Computed values

acid–base equilibrium [Ru(C2H3N3)(H2O)5]³⁺ ⇌ H⁺ + [Ru(C2H3N3)(OH)(H2O)4]²⁺ in aqueous medium, ligand, in any protonation state: 1,2,4-triazole
functional: LC-ωPBE-D3(BJ)/SMD//B3LYP-D4 with no outer waters and a literature proton hydration energy
remark: the same calculation in ωB97M-V/SMD missed its lab check; the method's mean absolute error on like measurements is 4.1 log units
pKa at 25 °C: -3.5

the aqueous equilibrium [Ge(OH)4] + H2O ⇌ [Ge(OH)5]⁻ + H⁺
functional: LC-ωPBE-D3(BJ)/SMD//B3LYP-D4 with no outer waters and a literature proton hydration energy
remark: the same calculation in ωB97M-V/SMD missed its lab check; the method's mean absolute error on like measurements is 4.1 log units
pKa at 25 °C: 13.8

the aqueous equilibrium [Sn(OH)(H2O)3]⁺ ⇌ [Sn(OH)2(H2O)] + H2O + H⁺
functional: ωB97M-V/C-PCM//B3LYP-D4 with no outer waters and a literature proton hydration energy
remark: the same calculation in ωB97M-V/SMD missed its lab check
pKa at 25 °C: 0.0

reaction [Cu(C4H4O6)(H2O)3](aq) ⇌ [Cu(C4H3O6)(H2O)3]⁻(aq) + H⁺(aq), ligand, in any protonation state: L-tartrate
functional: ωB97M-V/SMD//B3LYP-D4 with no outer waters and a literature proton hydration energy
remark: this method missed its lab check; the method's mean absolute error on like measurements is 4.1 log units
pKa at 25 °C: 7.5
standard Gibbs energy of reaction at 25 °C: 42.9 kJ/mol

the aqueous equilibrium C2H6O2 ⇌ C2H5O2⁻ + H⁺, ligand, in any protonation state: ethylene glycol
functional: r2SCAN-D4/SMD//B3LYP-D4 with 12 explicit outer waters
remark: the method's mean absolute error on like measurements is 2.0 log units
pKa at 25 °C: 10.0

ionic dissociation of C3H4N2 in liquid H2O yielding C3H3N2⁻ + H⁺, ligand, in any protonation state: imidazole
functional: PBE0-D3(BJ)/SMD//B3LYP-D4 with no outer waters and a literature proton hydration energy
remark: the same calculation in ωB97M-V/SMD missed its lab check; the method's mean absolute error on like measurements is 3.8 log units
pKa at 25 °C: 19.6

ionic dissociation of C3H7NO2 in liquid H2O yielding C3H6NO2⁻ + H⁺, ligand, in any protonation state: L-alaninate
functional: ωB97M-V/SMD//B3LYP-D4 with 12 explicit outer waters
remark: the method's mean absolute error on like measurements is 1.1 log units
pKa at 25 °C: 9.4
standard Gibbs energy of reaction at 25 °C: 53.7 kJ/mol

reaction [CoF3(H2O)3](aq) ⇌ [CoF3(OH)(H2O)2]⁻(aq) + H⁺(aq)
functional: ωB97M-V/SMD//B3LYP-D4 with no outer waters and a literature proton hydration energy
remark: this method missed its lab check; the method's mean absolute error on like measurements is 4.1 log units; a species may have a lower form
pKa at 25 °C: 5.4
standard Gibbs energy of reaction at 25 °C: 31.0 kJ/mol

dissociation of protonated C2H3N3 in water (C2H4N3⁺ ⇌ C2H3N3 + H⁺), ligand, in any protonation state: 1,2,4-triazole
functional: PBE0-D3(BJ)/SMD//B3LYP-D4 with no outer waters and a literature proton hydration energy
remark: the same calculation in ωB97M-V/SMD missed its lab check; the method's mean absolute error on like measurements is 3.8 log units
pKa at 25 °C: 1.2

[Sn(NH3)2(H2O)2]²⁺(aq) ⇌ [Sn(NH3)2(OH)(H2O)]⁺(aq) + H⁺(aq)
functional: ωB97M-V/SMD//B3LYP-D4 with no outer waters and a literature proton hydration energy
remark: this method missed its lab check; the method's mean absolute error on like measurements is 4.1 log units
pKa at 25 °C: 0.5
standard Gibbs energy of reaction at 25 °C: 3.1 kJ/mol

aqueous-phase dissociation according to [Bi(OH)2(H2O)4]⁺ ⇄ H⁺ + [Bi(OH)3] + 3 H2O
functional: ωB97M-V/C-PCM//B3LYP-D4 with no outer waters and a literature proton hydration energy
remark: the same calculation in ωB97M-V/SMD missed its lab check
pKa at 25 °C: 0.3

reaction [Zr(OH)4(H2O)2](aq) ⇌ [Zr(OH)5(H2O)]⁻(aq) + H⁺(aq)
functional: LC-ωPBE-D3(BJ)/SMD//B3LYP-D4 with no outer waters and a literature proton hydration energy
remark: the same calculation in ωB97M-V/SMD missed its lab check; the method's mean absolute error on like measurements is 4.1 log units
pKa at 25 °C: 11.8